compound	symmetry	case	theory	remark	formation energy [eV/atom]	experiment
corundum-type vanadium(III) oxide	R-3c	spins ferromagnetic	DFT (PBE)	-	-2.29	V2O3 (R-3c): formation enthalpy -1228 kJ/mol, or -2.545 eV/atom (298 K)
Mg2TiSiO6	R-3	R-3 order with 0% unlike pairs	SevenNet-0 (machine-learned potential)	-	-2.83	-
Zr2W	Cmmm	-	r2SCAN meta-GGA	doubtful: it includes the strain energy of another functional's geometry	0.21	-
tetragonal calcium disilicide	-	-	r2SCAN meta-GGA	-	-0.39	CaSi2 (C12, R-3m): formation enthalpy -0.522 eV/atom (298 K)
Lu2ScTl9	P-3m1	-	PW91	doubtful: it includes the strain energy of another functional's geometry	-0.13	-
HgZnSeTe	P3m1	-	r2SCAN meta-GGA	-	-0.39	-
Ga3AlN2As2	Cm	-	SevenNet-0 (machine-learned potential)	-	-0.16	-
Bi2RuAlO6	R-3	-	vdW-DF-C09	doubtful: it includes the strain energy of another functional's geometry	-1.72	-
Ba3ZrNb2O9	P-3m1	-	r2SCAN meta-GGA	-	-3.27	-
HfTaSi4	F222	-	SCAN	doubtful: it includes the strain energy of another functional's geometry	-0.42	-
MnNi2Cl6	-	sheet	SCAN	doubtful: it includes the strain energy of another functional's geometry	-1.27	-
BaSrZr2O6	Cmmm	-	DFT (PBEsol)	doubtful: it includes the strain energy of another functional's geometry	-3.39	-
HfZrNb2O8	Pmm2	-	r2SCAN meta-GGA	doubtful: it includes the strain energy of another functional's geometry	-3.09	-
rhombohedral AgBiSe2	R-3m	-	DFT-LDA	-	-0.22	AgBiSe2 (P-3m1): formation enthalpy -94.1 kJ/mol (298 K, EMF)
spinel magnesium cobaltite	-	-	PBE+U	-	-1.87	-
GeSb2Se2Te2	-	sheet	rev-vdW-DF2	-	-0.11	-
Al2WHfN4	P3m1	-	PET-OMat-S (machine-learned potential)	-	-0.85	-
BiSbSeTe2	-	sheet	r2SCAN meta-GGA	doubtful: it includes the strain energy of another functional's geometry	-0.24	-
CdZnAsBr	R3m	-	DFT (PBEsol)	-	-0.26	-
Sr2NbTiO6	P4/mmm	-	RPBE	-	-3.04	-
H2HgSiO4	Pmc21	-	SCAN	doubtful: it includes the strain energy of another functional's geometry	-1.44	-
InSnO3Br	Pmmm	-	DFT (PBEsol)	-	-1.10	-
BeCd2HgSe4	Pmm2	-	DFT (PBEsol)	-	-0.48	-
Hg8S7Se	P3m1	-	DFT-LDA	-	-0.27	-